HSE06 gives Cs2RbGaF6 in C2/m, no. 12 (remark: doubtful: it includes the strain energy of another functional's geometry) a Rb3GaF6–Cs3GaF6 mixing energy (P-1 endmembers as reference) of -20.65 meV per atom.